With HSE06@PBE, we obtain for C on the N site (C_N) (4-fold site) in Zr3N2O3 (Cmc21, no. 36) (25% C) (remark: doubtful) a theoretical energy gap between occupied and unoccupied states of 0.652 eV. With PBE0@PBE, we obtain for a (110)-oriented surface of zircon-type HfSiO4 (9.3 Å film) an E_vac − E_CBM of 2.5 eV. With AM05, we obtain for neutral interstitial As (As_i) in GaAlPAs (P3m1, no. 156) (36-atom cell, from the pure elements) (remark: doubtful: it includes the strain energy of another functional's geometry) a ΔEf of 3.0 eV. Calculations on the (110) surface of Mg2CdZnO4 (P4mm) (6.6 Å film) with HSE06@PBE yield a theoretical VBM–CBM gap of 2.5 eV. Calculations on Na4Li2MnBrCl7 (Pmm2) (far pair) with GGA-PBEsol yield a theoretical largest energy gap near the Fermi level of 2.359 eV and a theoretical energy gap between occupied and unoccupied states of 2.359 eV. Calculations on a (11-20)-oriented surface of ScAlN2 (P3m1, no. 156) (10.0 Å film) with LDA yield a theoretical VBM–CBM gap of 2.2 eV. Calculations on a (11-20)-oriented surface of CaZn2As2 (P-3m1, no. 164) (8.4 Å film) with GGA-PBE yield a mean nearest-neighbour (NN) spacing of 2.591 Å, a slab thickness d between the centres of the outermost atoms of 6.608 Å and a shortest interatomic distance of 2.479 Å. Calculations on the (100) surface of BiYO2Te (I4mm) (7.8 Å film) with HSE06@PBE yield a theoretical minimum direct energy gap of 1.955 eV. Calculations on C on the N site (C_N) (site 1 of 4) in alpha-Si3N4 (1 in 16) with revPBE yield a total spin moment per cell of 1 Bohr magnetons and a largest local magnetic moment (spin contribution) of 0.232 Bohr magnetons. Calculations on the (100) surface of Al6P3Sb2As (C2) (18.4 Å film) with HSE06@PBE yield a theoretical VBM–CBM gap of 1.4 eV. With revTPSS, we obtain for the (11-20) surface of Al4PAs2Sb (R3m) (6.1 Å film) an E_vac − E_CBM of 5.1 eV. With LDA, we obtain for a (10-10)-oriented surface of Mg10CdPb (P-62m, no. 189) (14.3 Å film) (remark: doubtful: it includes the strain energy of another functional's geometry) a surface energy of 0.9 J m-2.